r2SCAN meta-GGA gives Ru5NiNb6 (space group C2/m) a resistivity times mean free path along worst axis of 19.7 ×10⁻¹⁶ Ω m².
r2SCAN meta-GGA gives Ga2Pd3Y (space group P6_3/mmc) a mean Bader charge (Y) of 1.82 e, a mean Bader charge (Pd) of -0.82 e and a mean Bader charge (Ga) of 0.33 e.